We ran r²SCAN+rVV10 on a surface Ta atom (bonded to 5 N, and to C of the adsorbate; 0.6 Å below the adsorbate-free surface's top heavy atom; one of 2 alike) beside reacted CF (split into C (on N and Ta) and F (on Ta)) on clean cubic TaN(100) in a distorted geometry (at a coverage of 0.65/nm²) (remark: the thin slab distorts; the surface is metastable, as it has a lower form; other products may be lower) and found that its shortest bond length Ta-N is 2.05 Å, its longest bond length Ta-N is 2.30 Å and its bond length Ta-C (to the adsorbate) is 2.35 Å.